First-principles data

formula  space group  case  method  result
Zn₄SSeTe₂  Amm2, #38  -  PET-OMat-S (machine-learned potential)  bulk modulus 51 GPa
In2Ga2S3Te  P3m1  -  MACE-MPA-0+D3(BJ) (machine-learned potential)  elastic constant C44 15.37 GPa; Poisson's ratio (Hill average) 0.261
SnSi₆C  Pm, #6  -1.5% (100) biaxial strain  HISS  calculated band gap 0.00 eV
Al₂CaB₂O₇  R32, #155  -  PBEsol  bulk modulus 102 GPa